monoclinic ZrO2 (P21/c), Si on Zr's site next to interstitial H, charge 0, spin 1/2, about C1 symmetry, nucleus: O with 3 Zr at 2.10 to 2.20 Å, 2.63 Å from the atom with the most spin by DD-PBE0 on HSE06 geometries (remark: this charge is never the stable one) → isotropic hyperfine interaction with the oxygen-17 nucleus -20.8 MHz, ¹⁷O dipolar hyperfine coupling T (A∥ = a_iso + 2T) -4.20 MHz, CQ(¹⁷O) 0.90 MHz, spin density integrated over the atom's Voronoi cell 0.035 electrons
o-hafnium oxide (Pca2₁, orthorhombic), silicon replacing hafnium neighboring a vacancy on the oxygen sublattice, charge -1, spin 1/2, on the O site with 3 Hf at a mean 2.10 Å, about C1 symmetry, nucleus: O with 3 Hf at 2.05 to 2.11 Å, 3.01 Å from the atom with the most spin by DFT-HSE06 (remark: the electron may be partly the host's own) → isotropic hyperfine interaction with the oxygen-17 nucleus -10.7 MHz, ¹⁷O dipolar hyperfine coupling T (A∥ = a_iso + 2T) -1.49 MHz, CQ(¹⁷O) 1.69 MHz, nuclear quadrupole coupling asymmetry η 0.63, spin density integrated over the atom's Voronoi cell 0.022 electrons, l = 0 projected spin population in the atom's PAW sphere 0.001 electrons
alpha-Al2O3 (R-3c), F on O's site next to Mg on Al's site, charge +1, spin 1/2, about C1 symmetry, nucleus: O with 4 Al at 1.87 to 2.03 Å, 2.49 Å from the atom with the most spin by PBEsol on HSE06 geometries (remark: HSE06, which gave the structure, may spread the hole too far) → isotropic hyperfine interaction with the oxygen-17 nucleus -8.62 MHz, ¹⁷O dipolar hyperfine coupling T (A∥ = a_iso + 2T) -24.5 MHz, CQ(¹⁷O) -1.19 MHz, spin density integrated over the atom's Voronoi cell 0.152 electrons
α-quartz silica, gallium replacing silicon neighboring zirconium replacing silicon, charge 0, spin 1/2, about C1 symmetry, nucleus: O with 1 Si at 1.61 Å and 1 Ga at 1.80 Å, 2.46 Å from the atom with the most spin by DD-PBE0 on HSE06 geometries (remark: HSE06, which gave the structure, may spread the hole too far) → isotropic hyperfine interaction with the oxygen-17 nucleus -28.3 MHz, ¹⁷O dipolar hyperfine coupling T (A∥ = a_iso + 2T) -17.0 MHz, CQ(¹⁷O) -4.21 MHz, spin density integrated over the atom's Voronoi cell 0.090 electrons